hybrid DFT (HSE06) gives Na on Zn's site next to S on O's site in wurtzite ZnO (space group P63mc) (charge 0, spin 1/2, about C3v symmetry, nucleus: Zn with 4 O at 1.96 to 1.98 Å, 4.58 Å from the atom with the most spin, mean of 6 alike) (remark: this charge is never the stable one; the isotropic part lacks core polarization) a principal ⁶⁷Zn hyperfine value (smallest in size) of -1.74 MHz, a principal ⁶⁷Zn hyperfine value (middle in size) of -2.39 MHz and a principal ⁶⁷Zn hyperfine value (largest in size) of -2.68 MHz.
hybrid DFT (HSE06) gives a Zn-on-Ga antisite defect adjacent to a Li-on-Zn substitution in indium gallium zinc oxide (InGaZnO₄) (space group #10) (Ga and Zn ordered in rows, charge +1, spin 3/2, about C1 symmetry, nucleus: Zn with 4 O at 1.94 to 1.98 Å, 6.26 Å from the atom with the most spin) (remark: the isotropic part lacks core polarization) a principal ⁶⁷Zn hyperfine value (smallest in size) of -6.66 MHz, a principal ⁶⁷Zn hyperfine value (middle in size) of -9.67 MHz and a principal ⁶⁷Zn hyperfine value (largest in size) of -9.87 MHz.